Computed values

## c-silicon, Tcᵢ, charge 0, spin 1/2, about D2d symmetry, nucleus: Tc with 10 Si at 2.43 to 2.74 Å, part of the defect and with the most spin
DD-PBE0 on HSE06 geometries results
remark: not checked against measurements; sensitive to the k-mesh; rough, as it's sensitive to the k-mesh
quadrupole coupling eQVzz/h of ⁹⁹Tc: -17.3 MHz